At the r2SCAN+rVV10 shifted to the HSE06 gap level, C11H9N5O6 [P-1] shows a computed onset above band gap of 0.02 eV, an onset of direct absorption at 10 per μm of 3.28 eV, a direct absorption at 589 nm of 0.00 per μm and an efficiency of an ideal solar cell 0.5 μm thick by direct absorption of 7.8 %.
According to r²SCAN, SnBi2CaO8 [Cmmm] has a shear modulus of 65.7 GPa, a Young's modulus of 171 GPa, a Poisson ratio of 0.30, a density of 7.19 g/cm³, a hydrostatic bulk modulus of 141 GPa and a universal anisotropy index of 2.5.
At the r²SCAN level, Ga2InNi5 [I4/mmm] shows a formation energy of -0.23 eV/atom.
At the r²SCAN level, Cu2YCeSi2 [P-3m1] shows a wavelength (dip in reflectance) of 410 nm and a reflectance (dip in reflectance) of 31 %.
At the r²SCAN level, Nb4V2C3P3 [C2/c] shows a mean Bader charge (Nb) of 1.58 e, a mean Bader charge (V) of 1.37 e, a mean Bader charge (C) of -1.82 e and a mean Bader charge (P) of -1.20 e.
According to r2SCAN+SOC, avogadrite (potassium tetrafluoroborate) has a r2SCAN gap with the coupling of 9.22 eV.
According to r²SCAN, Pd8CuSb2 [Immm] has a quadrupole coupling size (Sb) of 35.7 MHz and a highest NQR line (Sb) of 10.2 MHz.
According to r²SCAN, Sn5Ir3La2 [Cmc2_1] has a states at the Fermi level of 0.53 per eV per atom.